Computed values

Eu2VO4 in C2/m
functional: r2SCAN+U
number of 2p electrons per oxygen atom in filled states: 4.9
occupied O 2p band centre relative to EF: -4.56 eV

Au8Sn2Bi in C2/m
functional: DFT-r2SCAN
number of 5d electrons per gold atom in filled states: 9.7
occupied Au 5d band centre relative to EF: -4.52 eV
number of 5s electrons per tin atom in filled states: 1.7
occupied Sn 5s band centre relative to EF: -7.29 eV
number of 5p electrons per tin atom in filled states: 2.7
occupied Sn 5p band centre relative to EF: -3.89 eV

Zr6NbBi2 intermetallic in P-62m, no. 189
functional: DFT-r2SCAN
number of 4d electrons per zirconium atom in filled states: 3.1
occupied Zr 4d band centre relative to EF: -1.65 eV
number of 4d electrons per niobium atom in filled states: 4.5
occupied Nb 4d band centre relative to EF: -1.82 eV
number of 6s electrons per bismuth atom in filled states: 1.6
occupied Bi 6s band centre relative to EF: -11.75 eV

(C4H6O2N2)(C2H2O4)·2H2O in P-1, no. 2
functional: r2SCAN+rVV10
number of 2p electrons per carbon atom in filled states: 2.2
occupied C 2p band center relative to the valence band maximum: -5.55 eV
number of 1s electrons per hydrogen atom in filled states: 0.5
occupied H 1s band center relative to the valence band maximum: -6.12 eV
number of 2p electrons per oxygen atom in filled states: 4.8
occupied O 2p band center relative to the valence band maximum: -3.40 eV

cesium rubidium indium oxide (Cs2RbInO3) in C2/m, no. 12
functional: r2SCAN+rVV10
number of 5p electrons per indium atom in filled states: 0.9
occupied In 5p band center relative to the valence band maximum: -1.91 eV
number of 2p electrons per oxygen atom in filled states: 5.2
occupied O 2p band center relative to the valence band maximum: -0.87 eV

Ba5CaAu3 intermetallic in P2/m, no. 10
functional: DFT-r2SCAN
number of 5p electrons per barium atom in filled states: 6.0
occupied Ba 5p band centre relative to EF: -14.60 eV
number of 5d electrons per gold atom in filled states: 9.8
occupied Au 5d band centre relative to EF: -4.89 eV

Hf3Ni2RhAl3 intermetallic in P-62m, no. 189
functional: DFT-r2SCAN
number of 3p electrons per aluminum atom in filled states: 2.4
occupied Al 3p band centre relative to EF: -3.12 eV

Ni2InGa in P63/mmc
functional: DFT-r2SCAN
number of 3d electrons per nickel atom in filled states: 8.9
occupied Ni 3d band centre relative to EF: -1.81 eV
number of 5s electrons per indium atom in filled states: 1.1
occupied In 5s band centre relative to EF: -6.15 eV
number of 5p electrons per indium atom in filled states: 2.3
occupied In 5p band centre relative to EF: -3.66 eV

Hf3PdN in Cmcm
functional: DFT-r2SCAN
number of 5d electrons per hafnium atom in filled states: 2.8
occupied Hf 5d band centre relative to EF: -2.48 eV
number of 4d electrons per palladium atom in filled states: 9.1
occupied Pd 4d band centre relative to EF: -4.09 eV
number of 2p electrons per nitrogen atom in filled states: 4.1
occupied N 2p band centre relative to EF: -5.29 eV

francium copper thorium sulfide (FrCuThS3) in Cmcm, no. 63
functional: r2SCAN+rVV10
number of 3d electrons per copper atom in filled states: 9.7
occupied Cu 3d band center relative to the valence band maximum: -1.48 eV
number of 6d electrons per thorium atom in filled states: 2.3
number of 5f electrons per thorium atom in filled states: 0.7
occupied Th 5f band center relative to the valence band maximum: -1.54 eV
number of 3p electrons per sulfur atom in filled states: 4.7

Mg2Rh5Si2As in P4/mbm, no. 127
functional: DFT-r2SCAN
number of 4d electrons per rhodium atom in filled states: 8.5
occupied Rh 4d band centre relative to EF: -3.03 eV
number of 3p electrons per silicon atom in filled states: 2.8
occupied Si 3p band centre relative to EF: -4.91 eV
number of 4s electrons per arsenic atom in filled states: 1.6
occupied As 4s band centre relative to EF: -12.11 eV

A-site-ordered perovskite YMn3Al4O12
functional: r2SCAN+U
number of 4d electrons per yttrium atom in filled states: 1.1
occupied Y 4d band center relative to the valence band maximum: -2.88 eV
number of 3d electrons per manganese atom in filled states: 4.9
occupied Mn 3d band center relative to the valence band maximum: -3.07 eV
number of 3p electrons per aluminum atom in filled states: 0.7
occupied Al 3p band center relative to the valence band maximum: -4.21 eV

CaBi2 in Cmcm
functional: r2SCAN+rVV10
number of 6s electrons per bismuth atom in filled states: 1.9
occupied Bi 6s band centre relative to EF: -10.91 eV
number of 6p electrons per bismuth atom in filled states: 3.7
occupied Bi 6p band centre relative to EF: -2.55 eV

C5H3BrO2 in P21/c, no. 14
functional: r2SCAN+rVV10
number of 4p electrons per bromine atom in filled states: 5.0
occupied Br 4p band center relative to the valence band maximum: -2.39 eV

SrCd3Br8 in R-3m
functional: r2SCAN+rVV10
number of 4d electrons per cadmium atom in filled states: 10
occupied Cd 4d band center relative to the valence band maximum: -6.95 eV
number of 4p electrons per bromine atom in filled states: 5.6
occupied Br 4p band center relative to the valence band maximum: -1.24 eV

yttrium copper arsenide (Y2CuAs2) in P63/mmc, no. 194
functional: DFT-r2SCAN
number of 4d electrons per yttrium atom in filled states: 2.1
number of 3d electrons per copper atom in filled states: 9.7
occupied Cu 3d band centre relative to EF: -3.86 eV
number of 4s electrons per arsenic atom in filled states: 1.5
occupied As 4s band centre relative to EF: -11.59 eV
number of 4p electrons per arsenic atom in filled states: 4.0

yttrium iridium aluminum boride (YIr2AlB) in Cmcm, no. 63
functional: DFT-r2SCAN
number of 4d electrons per yttrium atom in filled states: 2.0
occupied Y 4d band centre relative to EF: -2.77 eV
number of 5d electrons per iridium atom in filled states: 8.0
occupied Ir 5d band centre relative to EF: -3.25 eV
number of 3p electrons per aluminum atom in filled states: 2.2
occupied Al 3p band centre relative to EF: -3.38 eV

BaAg(SO4)2 in C2/m
functional: DFT-r2SCAN
number of 4d electrons per silver atom in filled states: 9.4
occupied Ag 4d band center relative to the valence band maximum: -2.34 eV
number of 5p electrons per barium atom in filled states: 6.0
occupied Ba 5p band center relative to the valence band maximum: -10.94 eV
number of 3p electrons per sulfur atom in filled states: 1.2
occupied S 3p band center relative to the valence band maximum: -6.36 eV

cesium yttrium zinc oxide (CsYZnO3) in Cmcm, no. 63
functional: DFT-r2SCAN
number of 2p electrons per oxygen atom in filled states: 5.2
occupied O 2p band center relative to the valence band maximum: -1.53 eV

Sc2NiPt3Ga2 intermetallic in P3m1, no. 156
functional: DFT-r2SCAN
number of 4s electrons per gallium atom in filled states: 1.3
occupied Ga 4s band centre relative to EF: -7.03 eV
number of 4p electrons per gallium atom in filled states: 2.4
occupied Ga 4p band centre relative to EF: -3.67 eV

Cu2SiS3 in Fdd2, no. 43
functional: DFT-r2SCAN
number of 3d electrons per copper atom in filled states: 9.8
occupied Cu 3d band center relative to the valence band maximum: -2.14 eV
number of 3p electrons per silicon atom in filled states: 2.2
number of 3p electrons per sulfur atom in filled states: 4.8
occupied S 3p band center relative to the valence band maximum: -4.84 eV

sodium silver manganese telluride (NaAgMnTe3) in P21/m, no. 11
functional: r2SCAN+rVV10
number of 4d electrons per silver atom in filled states: 9.9
occupied Ag 4d band centre relative to EF: -4.56 eV
number of 3d electrons per manganese atom in filled states: 5.5
occupied Mn 3d band centre relative to EF: -3.42 eV
number of 5s electrons per tellurium atom in filled states: 1.9
occupied Te 5s band centre relative to EF: -11.18 eV

Y3Rh2PtIn3 intermetallic in P-62m, no. 189
functional: DFT-r2SCAN
number of 5s electrons per indium atom in filled states: 1.1
occupied In 5s band centre relative to EF: -6.01 eV
number of 5p electrons per indium atom in filled states: 2.2
occupied In 5p band centre relative to EF: -2.72 eV

ScNi6Cu6 intermetallic in Immm, no. 71
functional: DFT-r2SCAN
number of 3d electrons per scandium atom in filled states: 1.8
occupied Sc 3d band centre relative to EF: -2.67 eV
number of 3d electrons per nickel atom in filled states: 8.9
occupied Ni 3d band centre relative to EF: -1.80 eV
number of 3d electrons per copper atom in filled states: 9.8
occupied Cu 3d band centre relative to EF: -3.03 eV